First-principles data

Compound & Space group & Functional & Calculated E$_{gap}$ [eV] \\
\hline
O8 Si1 Sr1 Ta1 V1 & P3, #143 & PBEsol+U & 3.15 \\